Calculated properties

## bixbyite yttrium oxide, pair made of the yttrium vacancy and a hydrogen interstitial, charge -1, spin 1/2, on the Y site with 6 O at a mean 2.28 Å, about C1 symmetry, nucleus: Y with 6 O at 2.12 to 2.39 Å, 2.39 Å from the atom with the most spin
DD-PBE0 on HSE06 geometries results
remark: this charge is never the stable one; the isotropic part lacks core polarization
isotropic ⁸⁹Y hyperfine coupling a: 5.14 MHz
axial ⁸⁹Y hyperfine coupling b (A∥ = a + 2b): 0.27 MHz

## cubic IrAl (Pm-3m, no. 221), random substitution of iridium by tungsten, defect-to-lattice-site ratio 6.1:100, corresponding to 12% of the iridium positions
PBEsol results
shortest distance from W to the nearest W: 2.47 Å
shortest distance from W to the nearest Ir: 2.97 Å
shortest distance from W to the nearest Al: 2.51 Å
shortest distance from Ir to the nearest Ir: 2.92 Å
shortest distance from Ir to the nearest Al: 2.45 Å
shortest distance from Al to the nearest Al: 2.77 Å

## cubic GaAl3P4 (P-43m, no. 215), silicon interstitial, alloy with an ordered atomic arrangement
r2SCAN results
remark: the guest may have taken a host atom's site
Bader charge of the Si atom (defect charge +4): 2.01 e

## CoCl2 + AlH(CH3)2 → CoHCl + Al(CH3)2Cl (gas-phase ligand exchange)
r2SCAN-D4//ωB97X-D3(BJ) results
remark: not checked against measurements
reaction enthalpy at 298 K: -8.7 kJ/mol

## gaseous ZrCl4(thf), name: tetrachloro(tetrahydrofuran)zirconium
binary-encounter-Bethe (BEB) theory on G0W0 levels//ωB97X-D3(BJ) results
remark: not checked against measurements
electron-impact ionization rate coefficient (Maxwellian electrons, kT = 2 eV): 5.3e-16 m³/s
electron-impact ionization rate coefficient (Maxwellian electrons, kT = 3 eV): 5.2e-15 m³/s
electron-impact ionization rate coefficient (Maxwellian electrons, kT = 5 eV): 3.8e-14 m³/s
electron-impact ionization rate coefficient (Maxwellian electrons, kT = 10 eV): 2.1e-13 m³/s

## a-HfO2 with 6.7 OH/nm², reaction O-AlMe2* + H2O → O-AlMe(OH)* + CH4 (co-reactant's ligand exchange; following O-H* + AlMe3 → O-AlMe2* + CH4; the grafted Al is bonded to one O and one OH of the surface), periodic surface cell, 1.19 nm²
r2SCAN+rVV10 results
remark: one patch of a glass that a learned potential made
zero-point correction to the activation barrier (from the adsorbed state): -0.01 eV
zero-point correction to the transition-state energy (relative to the separated reactants): 0.11 eV
zero-point correction to the adsorption energy before reaction: 0.13 eV

## am-Ga2O3, Ga atom (bonded to 4 O; 2.50 Å from the defect) at interstitial H (charge +1; as a hydroxyl; nearest metals Ga at 2.5 Å, Ga at 2.5 Å, Ga at 2.7 Å, Ga at 2.9 Å and Ga at 3.1 Å)
r2SCAN results
remark: such values missed their lab check; a learned potential made the glass
quadrupole coupling C_Q of ⁷¹Ga: 20.5 MHz
field-gradient asymmetry η: 0.89

## bare Ge(100), with buckled dimers (p(2×2)), C atom (bonded to 3 H and O) of intact adsorbed SiMe3(OMe), coverage 0.78 per nm²
PBEsol ΔSCF on r2SCAN+rVV10 geometries results
remark: not checked against measurements
core-level C 1s binding-energy shift (relative to C bonded to 3 H and O in gaseous SiMe3(OMe)): -0.75 eV

## gaseous In(dmae), name: (2-dimethylaminoethoxo)indium
binary-encounter-Bethe (BEB) theory on G0W0 levels//ωB97X-D3(BJ) results
remark: not checked against measurements
electron-impact ionization rate coefficient (Maxwellian electrons, kT = 2 eV): 9e-16 m³/s
electron-impact ionization rate coefficient (Maxwellian electrons, kT = 3 eV): 5.6e-15 m³/s
electron-impact ionization rate coefficient (Maxwellian electrons, kT = 5 eV): 3.1e-14 m³/s
electron-impact ionization rate coefficient (Maxwellian electrons, kT = 10 eV): 1.4e-13 m³/s

## orthorhombic Sb2Se3 (Pnma), Pd on Sb's site, on the 4c site with 5 Se neighbours at a mean 2.84 Å
DD-RSH-CAM results
distance from the Pd atom to its nearest neighbour, Se (charge +1): 2.42 Å
displacement of the Pd atom from the lattice site (charge +1): 0.30 Å
distance from the Pd atom to its nearest neighbour, Se (charge 0): 2.51 Å
displacement of the Pd atom from the lattice site (charge 0): 0.31 Å
distance from the Pd atom to its nearest neighbour, Se (charge -1): 2.50 Å
displacement of the Pd atom from the lattice site (charge -1): 0.16 Å

## ZrO2 (polar orthorhombic Pca2₁) doped with Nd on 6.25% of the cation sublattice and charge-balanced by vacancies on 1.56% of O sites, biaxially strained (-2%) (001) film, single Zr30Nd2O63 SQS, coherent polarization reversal by exchange of the polar and nonpolar spacer layers
r2SCAN results
remark: the same calculation in r2SCAN+rVV10 missed its lab check; real films switch at far lower fields
intrinsic coercive field from the path's steepest slope (forward): 8.6 MV/cm
intrinsic coercive field from the path's steepest slope (backward): 3.2 MV/cm

## HfO2 (polar orthorhombic Pca2₁) doped with Y on 6.25% of the cation sublattice and charge-balanced by vacancies on 1.56% of O sites, (001)-oriented film at -2% epitaxial strain, biaxial, one Hf30Y2O63 special quasirandom structure, uniform switching through the t-phase
HSE06 on r2SCAN+rVV10 geometries results
remark: not checked against measurements
switching barrier: 55.6 meV per formula unit

## a-SiO2 (1 OH per 6 Si, Si36O75H6 supercell), one NO molecule, at one cell's bottleneck, in a ring of 7 Si and 7 O atoms, centred 2.02 Å from the nearest atom of the undisturbed glass, closest contact O to H 2.38 Å
r2SCAN+rVV10 results
remark: not checked against measurements; the glass is a bond-switching model; the search can miss sites where the gas takes an electron or reacts; the top is approximate, as no saddle converged
barrier to permeation (highest point of the easiest path through the glass, relative to the free gas): 0.76 eV
barrier to diffusion (highest point of the easiest path through the glass, relative to the lowest site): 1.13 eV
zero-point correction to the barrier to permeation: 0.05 eV

## hydroxylated monoclinic ZrO2 (-111) facet with 4.5 μ-OH groups per nm², surface Zr atom (bonded to 6 O, and to C of the adsorbate; 1.8 Å below the adsorbate-free surface's top heavy atom) beside intact adsorbed AlEt3, areal coverage of 0.75 per square nanometer
HSE06 ΔSCF on r2SCAN+rVV10 geometries results
remark: its lab check passed, but had no case like this; its calibration, in a metal, may not carry over; a bond of the surface opens; less sure, as electrons probably drifted into a level that the hole pulls down; less sure for a transition metal in a compound
core-level Zr 3d5/2 binding energy (from the vacuum level of the adsorbate-free surface, calibrated to one measured line): 186.19 eV

## third transition state in the aqueous cleavage of the Si-N bond of Si(NH2)(OH)2-NHSiH3 (a cluster model of silicon nitride) by HO2⁻ (keeping its O-O bond), 3 further explicit waters, etchant at 1 mol/L, associative path; at this point: Si-N breaks
ωB97M-V/SMD//B3LYP-D4 results
Si-N Wiberg bond order (bond to the leaving group): 0.12
intrinsic atomic orbital charge on the central Si: 1.84 e
intrinsic atomic orbital charge on the leaving N: -0.99 e

## adsorbate-free Pd(111), surface Pd atom (bonded to H and 9 Pd; level with the adsorbate-free surface's top heavy atom; one of 3 alike) beside reacted HBr (split into Br (on Pd) and H (on Pd)), areal coverage of 0.95 per square nanometer
r2SCAN ΔSCF on r2SCAN+rVV10 geometries results
remark: other products may be lower
core-level Pd 3d5/2 binding energy (from the Fermi level, calibrated to one measured line): 335.07 eV
core-level Pd 3d5/2 binding-energy shift (relative to the substrate's own line): -0.02 eV
initial-state part of the Pd 3d5/2 shift (relative to the substrate's own line): -0.28 eV
final-state (screening) part of the Pd 3d5/2 shift (relative to the substrate's own line): 0.26 eV

## hydroxylated α-cristobalite SiO2(101) (single silanols, 4.9 OH/nm²), band of the O-H stretch of weakly hydrogen-bonded OH bonded to Si (the higher in wavenumber of 2 such; one mode per cell) at the reacting site before the step O-SiMe3* + Sn(NMe2)4 → O-Sn(NMe2)3* + SiMe3(NMe2) (earlier: SiMe3(NMe2) binds at O-H and loses NMe2 as HNMe2), supercell cross-section 1.6 nm²
PBEsol results
remark: not checked against measurements; rough, from few k-points
infrared intensity (per cell, summed over both in-plane directions): 410 km/mol

## reactant complex of the gas-phase protolysis MoCp2Cl2 + CH3OH → Mo(CH3O)CpCl2 + CpH, in the singlet electronic state
ωB97M-V//ωB97X-D3(BJ) results
remark: not checked against measurements
enthalpy at 298 K relative to the separated reactants: -41.6 kJ/mol

## CH2 adsorbed on Ir(111) precovered with 2.9 CH2CHCH2 per nm², 1.03 nm² cell
optB88-vdW//rev-vdW-DF2 results
remark: the same calculation in rev-vdW-DF2 missed its lab check on clean surfaces
formation energy (against CH4(g) and H2(g)): 0.72 eV

## amorphous gallium zinc oxide with an atomic Ga:Zn ratio of 1:2, O atom (bonded to 1 Ga and 2 Zn; 2.95 Å from the defect) at interstitial H (charge -1; as H on metal; nearest metals Ga at 1.7 Å, Zn at 1.7 Å, Ga at 2.6 Å, Zn at 2.9 Å and Zn at 3.3 Å)
r2SCAN results
remark: such values missed their lab check; a learned potential made the glass; usually not the lowest form at this charge
quadrupole coupling C_Q of ¹⁷O: 2.59 MHz
field-gradient asymmetry η: 0.52

## O interstitial close to the Si(110)/SiO2 interface, d = 1.7 Å into Si, interface 1, q = 0: bonded to 2 Si, q = -2: bonded to 2 Si, E_F at VBM of Si, referenced to O2 molecules
r2SCAN results
remark: one site in one model; its rebonding leaves an atom further out short of a bond; its depth differs with its charge; not checked against measurements
formation energy (charge -1): 0.12 eV
formation energy (charge -2): 0.84 eV

## orthorhombic WPt2 (Immm, no. 71)
RPBE results
remark: not checked against measurements
product ρλ of resistivity and mean free path (constant mean free path, along a): 5.26 ×10⁻¹⁶ Ω m²
product ρλ of resistivity and mean free path (constant mean free path, along b): 11.4 ×10⁻¹⁶ Ω m²
product ρλ of resistivity and mean free path (constant mean free path, along c): 19.5 ×10⁻¹⁶ Ω m²
product ρλ of resistivity and mean free path (constant mean free path, averaged over directions): 9.11 ×10⁻¹⁶ Ω m²

## YAG (YAG) (Ia-3d, no. 230), selenium replacing oxygen
HSE06 results
distance from the Se atom to its nearest neighbour, O (charge +6): 1.71 Å
displacement of the Se atom from the lattice site (charge +6): 1.21 Å
distance from the Se atom to its nearest neighbour, O (charge +4): 1.76 Å
displacement of the Se atom from the lattice site (charge +4): 1.12 Å
distance from the Se atom to its nearest neighbour, O (charge +2): 1.84 Å
displacement of the Se atom from the lattice site (charge +2): 0.69 Å

## wurtzite ZnO with S on 8.33% of the anion sites, stress-free, Zn48O44S4 cell, uniform polarization reversal through the layered hexagonal structure
r2SCAN+rVV10 results
remark: not checked against measurements
switching barrier: 151.5 meV per formula unit
energy of the reversed state relative to the start, with the dopants left in place: 0.0 meV per formula unit
spontaneous polarization (half the charge switched along c): 83.2 μC/cm²

## antiferrodistortive strontium titanate, mercury replacing titanium, M_tot = 1 μ_B at q = +1, M_tot = 0 μ_B at q = 0, metastable state at q = +1
DD-r2SCAN + one-dimensional multiphonon theory with HSE06 coupling results
remark: one charge is never the lowest (negative U); depends on the cell's size; may include a distortion of the host itself; other routes probably dominate; such values missed their lab check badly, and real capture can be far faster
direct multiphonon capture cross-section at 300 K (electron capture at charge +1): 2.5e-19 cm²

## sapphire (alumina), pair made of silicon replacing aluminum and the oxygen self-interstitial, charge 0, spin 1/2, about C1 symmetry, nucleus: O with 3 Al at 1.83 to 1.94 Å and 1 O at 1.89 Å, 1.89 Å from the atom with the most spin
HSE06 results
remark: this charge is never the stable one
net p spin on the atom (in its PAW sphere): 0.402 electrons

## amorphous mixed oxide of indium, gallium and zinc in the atomic proportions 4:1:1, In atom (with a share of the trapped electrons; neighbours O at 2.10, 2.13 and 2.14 Å; nearest metal In at 2.74 Å; 3.69 Å from the defect) at interstitial H (charge -1; as a hydroxyl; nearest metals Zn at 2.5 Å, In at 2.5 Å, In at 2.7 Å, In at 2.8 Å and In at 3.0 Å)
r2SCAN results
remark: a learned potential made the glass; metals trap two of the electrons, and in HSE06 such forms are almost never as stable as charge +1; includes a lasting rearrangement of the glass
gain of s electrons in the atom's sphere (relative to the same atom without the defect): 0.12

## two-step (AB) thermal ALD of Mo on single-crystal Mo(110), A = MoOF4, B = HCOOH, doses: 10 Pa for 2 s then 100 Pa for 10 s, with 5 s purges
a mean-field microkinetic model on optB88-vdW//rev-vdW-DF2 (worse than guessing on published processes) results
remark: this model missed its lab check; saturation is unsure, as dense layers rebuild the surface
lowest temperature of the ALD window (scanned from 50 to 400 °C): 75 °C
highest temperature of the ALD window (scanned from 50 to 400 °C): 75 °C

## free-standing 4-cation-layer (0001) slab of hexagonal P-3m1 La2O3, Miller indices referred to a 3.9 × 3.9 × 6.1 Å cell, 2×2 surface cell, 1 NH3 adsorbed per 53 Å² cell on each surface
r2SCAN+rVV10 results
remark: not checked against measurements
mean cation Bader charge in cation layer 1 (counted from the surface, mean of both faces): 2.08 e
mean cation Bader charge in cation layer 2 (counted from the surface, mean of both faces): 2.08 e

## cubic silicon (Si) (Fd-3m, no. 227), Tl_Si at the extrinsic Frank partial, Burgers vector 1/3⟨111⟩, line along ⟨110⟩, fault plane (111), core structure: 5/7 ring, with every atom fourfold, one defect per 15.4 Å of line
HSE06 on r2SCAN geometries results
remark: the same calculation in r2SCAN missed its lab check
binding energy to the dislocation (positive if they attract, Fermi level at mid-gap, charge +1 at the core and -1 in the bulk): 1.24 eV
binding energy to the dislocation (positive if they attract, charge +1): 2.21 eV
binding energy to the dislocation (positive if they attract, charge -1): 1.06 eV

## C monomer on Al(100)
r2SCAN+rVV10 results
remark: this method missed its lab check on barriers
hopping diffusion barrier in the easiest direction: 0.916 eV

## amorphous mixed oxide of indium, gallium and zinc in the atomic proportions 2:3:1, In atom (bonded to 5 O at 2.05 to 2.41 Å), quenched sample no. 4, free of defects
r2SCAN results
remark: such values missed their lab check, which had only other elements; a learned potential made the glass; the sign means little, as η is near 1
quadrupole coupling C_Q of ¹¹⁵In: -260 MHz
field-gradient asymmetry η: 0.98